DFT results

single gas-phase pair of neutral Cu and In atoms, lowest electronic state found, relative to the separated-atom limit | scalar-relativistic r2SCAN (remark: not checked against measurements) | V(r = 0.3 Å) 8852.7 eV | V(r = 0.35 Å) 5942.5 eV | V(r = 0.4 Å) 4143.2 eV | V(r = 0.45 Å) 2988.4 eV | V(r = 0.5 Å) 2137.7 eV | V(r = 0.6 Å) 1130.2 eV
diamond cubic Si [Fd-3m], Pd on Si's site next to interstitial H, charge 0, spin 1/2, about C1 symmetry, nucleus: Si with 3 Si at 2.33 to 2.37 Å, 1 Pd at 2.41 Å and 1 H at 2.57 Å, with the most spin | PBEsol on HSE06 geometries (remark: the isotropic part lacks core polarization) | isotropic part of the ²⁹Si hyperfine tensor -103 MHz | axial spin-dipolar term b of the ²⁹Si A-tensor (A∥ = a<sub>iso</sub> + 2b) -22.6 MHz
amorphous InGaZnO4 (cooled at 270 K/ps), O atom (bonded to 1 In and 2 Ga; 3.18 Å from the defect) at an O vacancy (charge +2; the missing O was bonded to 1 In, 1 Ga and 1 Zn; nearest metals Zn at 2.0 Å, In at 2.3 Å, Ga at 2.5 Å, Zn at 3.1 Å and In at 3.3 Å) | HSE06 on r2SCAN geometries (remark: such values missed their lab check; a learned potential made the glass) | C_Q (e²qQ/h) of ¹⁷O 4.34 MHz
gaseous GeCl3(NHMe2), name: trichloro(dimethylamine)germanium | ωB97M-V//ωB97X-D3(BJ) (remark: not checked against measurements) | EA_ad (anion is a loosely bound fragment complex) 3.36 eV
alpha-Ga2O3 [R-3c], P on O's site, charge -1, no free-carrier scattering, averaged over directions | r2SCAN + T-matrix and Boltzmann transport (remark: this method missed its lab check on dopants that give free carriers; the defect's scattering is probably a little low) | defect density required to reduce the lattice thermal conductivity by 10% at room temperature 3.2e+19 per cm³ | defect density required to reduce the lattice thermal conductivity by 50% at room temperature 5.9e+20 per cm³
elementary step CH<sub>3</sub>CCHC* + * → CH<sub>2</sub>CCHC* + H* on θ-CuAl<sub>2</sub>(001) with Al termination | optB88-vdW//rev-vdW-DF2 (remark: not checked against measurements; the surface itself rearranges) | ΔE of reaction with adsorbates at infinite separation 0.57 eV
single gas-phase pair of neutral Re and Pb atoms, energies in the center-of-mass system, collision at zero impact parameter, lowest state found | scalar-relativistic Hartree-Fock (remark: not checked against measurements) | r<sub>min</sub>(E = 300 eV) 1.042 Å | r<sub>min</sub>(E = 1000 eV) 0.790 Å | r<sub>min</sub>(E = 3000 eV) 0.594 Å
SrZn<sub>5</sub> [Pnma, No. 62], r2SCAN-relaxed structure, b < c < a | r2SCAN + Boltzmann transport with a constant mean free path (remark: this method missed its lab check; a component's sign depends on the scattering that is assumed) | ordinary R<sub>H</sub> (B ∥ a, B → 0, 295 K) 3.85 ×10⁻¹⁰ m³/C | ordinary R<sub>H</sub> (B ∥ b, B → 0, 295 K) 2.75 ×10⁻¹⁰ m³/C | ordinary weak-field Hall coefficient at 295 K with the field along the c axis (negative for electron-like carriers) 4.17 ×10⁻¹⁰ m³/C | orientation-averaged normal Hall coefficient at 295 K (low field, negative for n-type conduction) 3.59 ×10⁻¹⁰ m³/C
Al in place of one Ru atom 1.3 Å below the Al-terminated RuAl(100) surface | rev-vdW-DF2 (remark: this method missed its lab check on pure metals) | substitutional energy of Al at the Ru site (μ_Al and μ_Ru from the pure solids) 1.02 eV | E<sub>seg</sub> (vs. equivalent site 4.3 Å deep, negative when this site is preferred) 0.85 eV
thermal ALD of IrAl on Al/Ir-terminated IrAl(110) from Ir(C2H4)2Cp, then Al(N(CH3)2)3, then H2, doses: 10 Pa for 2 s then 100 Pa for 10 s then 100 Pa for 10 s, with 5 s purges | a mean-field microkinetic model on r2SCAN+rVV10//rev-vdW-DF2 (worse than guessing on published processes) (remark: this model missed its lab check; the model has no sink for the precursor's carbon, so any that stays limits growth; no growth of IrAl, with solid C favoured; that may be false, as this functional puts deposition too far uphill; not yet steady) | net Al deposition per ALD cycle at 100 °C 0.0053 atoms/nm² | net Ir deposition per ALD cycle at 100 °C 0.0065 atoms/nm²
bare W(110), MoCl5 adsorbed on a full inhibitor layer of butyltrihydroxysilane (bound by Si(nBu)(OH)3 → SiC4H11O3* + ½ H2; 5.4 per nm²), 1.48 nm² cell | transition-state theory on rev-vdW-DF2//r2SCAN+rVV10 (remark: not checked against measurements; each molecule is taken to wait as the bound ion; the adsorbed precursor is ionized, so this holds only at about one per cell; with estimated vibrations) | Arrhenius activation energy of molecular desorption at 400 °C 1.44 eV | log10 of the first-order rate constant for molecular desorption in s⁻¹ at 250 °C 3.0 | log10 of the first-order rate constant for molecular desorption in s⁻¹ at 400 °C 6.1 | log10 of the first-order rate constant for molecular desorption in s⁻¹ at 550 °C 8.0
a-InGaZnO (In:Ga:Zn = 2:1:2), O atom (of those within 4 Å) whose 1s level changes most at an O vacancy (charge +2) | r2SCAN ΔSCF (remark: not checked against measurements; a learned potential made the glass; without the cell's charged background, about 0.2 eV higher per unit of positive charge; some sites include a lasting rearrangement of the glass) | average O 1s binding energy shift of 16 sites with respect to the O average in the defect-free film 0.25 eV | O 1s binding energy minus its mean over O atoms in the defect-free film, lowest of 16 sites -0.72 eV | O 1s core-level binding energy shift relative to the O average in the defect-free film (maximum over 16 sites) 0.86 eV